Task: estimate the PET-OMAD-S (machine-learned potential) result for a neutral Te-on-In antisite (6-fold site) in In2Ga2S3Te (space group Pm) (32-atom cell, from the pure elements).
Answer: E_form 1.33 eV

Q: What does HSE06 give for a neutral Sr vacancy defect (Vac_Sr) (site 3 of 3) in ordered Ba0.5Sr1.5Zn (space group C2/m) (36 atoms per supercell, pure elements as reference) (remark: doubtful: it includes the strain energy of another functional's geometry)?
A: The E_form is 1.11 eV.

Q: What does HSE06 give for the neutral Zr self-interstitial (Zr_i) in Zr2CoAl8 (space group P4/mmm) (33 atoms per supercell, pure elements as reference) (remark: doubtful: it includes the strain energy of another functional's geometry)?
A: The E_form is 1.76 eV.

Task: estimate the r2SCAN+rVV10 result for a neutral Al vacancy defect (Vac_Al) in MnAlB (space group C2/m) (36 atoms per supercell, pure elements as reference).
Answer: E_form 2.47 eV